DFT results

According to HSE06, HfFe4Ge2 [P42/mnm] (remark: doubtful: it includes the strain energy of another functional's geometry) has a ΔH_f of -0.18 eV/atom.

According to PET-OMat-S (machine-learned potential), Na3LiAu4Br8 [R-3m] has a ΔH_f of -0.93 eV/atom.

According to HSE06, La₃CoGa₃Ge₂ [P6̄2m] (remark: doubtful: it includes the strain energy of another functional's geometry) has a ΔH_f of -0.71 eV/atom.

At the WC level, Hf2C [R-3m] (remark: doubtful: it includes the strain energy of another functional's geometry) shows a ΔH_f of -0.74 eV/atom.

At the SevenNet-l3i5 (machine-learned potential) level, SrTiSn3 [P63/mmc] shows a ΔH_f of -0.40 eV/atom.

At the SevenNet-l3i5 (machine-learned potential) level, a freestanding sheet of CdSn₂O₂Br₂ [C2/m] (number of layers: 1) (remark: doubtful: it includes the strain energy of another functional's geometry) shows a ΔH_f of -1.11 eV/atom.

At the PBEsol level, BaCaCuN [Cmcm] shows a ΔH_f of -0.42 eV/atom.

According to optB88-vdW, SrScCuTe₃ [P2₁/m] (remark: doubtful: it includes the strain energy of another functional's geometry) has a ΔH_f of -1.19 eV/atom.